Calculated properties

Crystal	Symmetry	Case	Functional	Remark	Result
amorphous SiO2 with 4.1 F per nm²	-	N atom (in C8H24MoN4; bonded to 2 C and Mo, and to Si of the surface) of reacted Mo(NMe2)4 (inserted into a surface Si-O bond), coverage 0.69 per nm²	HSE06 ΔSCF on r²SCAN+rVV10 geometries	its lab check passed, but had no case like this; one small patch, and a learned potential made the glass; the surface is metastable, as it has a lower form; other products may be lower	N 1s core-level binding energy (CLBE, from the surface's pre-adsorption vacuum level, aligned to one measured peak) 405.20 eV
alpha-Al₂O₃	-	Ptᵢ migration, path: the lowest for long-range travel, charge +2	HSE06	a change of spin could lower the barrier; a rival form or path lies close; the supercell may bias an open shell's anisotropy; not checked against measurements	lowest eigenvalue of the saddle-point elastic dipole tensor relative to the orientation-averaged ground state (positive for lattice expansion) -4.0 eV; second-largest eigenvalue of the migration dipole tensor P_sad − ⟨Pgs⟩, ground state averaged over its orientations, positive sign for dilation 7.0 eV; maximum eigenvalue of the elastic dipole difference P_saddle − ⟨Pgs⟩, with ⟨ ⟩ the average over orientations (positive = expansive) 27.0 eV
cubic Y2O3	Ia-3	interstitial O, charge +2, C1 symmetry	HSE06 at r²SCAN's lattice	-	mean separation of the defect's oxygen atom from 2 neighbouring oxygen atoms 1.431 Å
gas-phase dissociative electron attachment e⁻ + Co(CO)(NO)(thf) → Co(CO)(thf) + NO⁻	-	thf: tetrahydrofuran	PBE0-D3(BJ)//ωB97X-D3(BJ)	not checked against measurements	Eth (thermochemical, 0 K) 1.71 eV
HfSiO₄	I4₁/amd, #141	P(Si)-Y(Hf) complex, charge -1, spin 1/2, about C1 symmetry, nucleus: Hf with 8 O at 2.08 to 2.28 Å, 3.45 Å from the atom with the most spin	HSE06	this charge is never the stable one	net unpaired spin inside the atomic Voronoi polyhedron 0.005 electrons; d contribution to the site's PAW-sphere spin magnetisation 0.006 electrons
monoclinic Ga₂O₃	-	Ca(Ga), 6-fold O-coordinated Ga site, mean distance 2.00 Å, total magnetic moment 2 μB for q = +1 and 1 μB for q = 0, metastable configuration for q = 0	HISS	such values missed their lab check	Franck–Condon relaxation energy in charge state +1 after a vertical transition from charge state 0 1.32 eV; Huang–Rhys factor in charge state +1, starting from the geometry of charge state 0 37; effective vibrational quantum ħΩ at charge +1 along the generalized coordinate Q between charge states +1 and 0 31 meV; Franck–Condon relaxation energy in charge state 0 after a vertical transition from charge state +1 1.50 eV; Huang–Rhys factor in charge state 0, starting from the geometry of charge state +1 36; effective vibrational quantum ħΩ at charge 0 along the generalized coordinate Q between charge states +1 and 0 37 meV
TaBr₅* → TaBr₄* + Br* elementary reaction on Al-terminated Al₃Ta ((110) facet) with an Br precoverage of 7.2 per nm²	-	periodic surface cell of 1.4 square nanometres	RPBE//rev-vdW-DF2	the layer has a lower arrangement that the search missed; the surface itself rearranges; the layer rearranges into a higher form than its reference, and a lower one may exist; may include a further rebuilding of the surface; only an estimate, as no saddle converged; it binds differently on the clean surface	ΔEa,app (covered − clean), with gas-phase reference states 2.41 eV
CH₃OH(ads) → CH₃(ads) + OH(ads) on Al/Cu-terminated θ CuAl₂(101)	-	-	rev-vdW-DF2	this method missed its lab check	activation energy from the adsorbed reactant 1.11 eV; transition-state energy referenced to the vapour-phase reactant 0.38 eV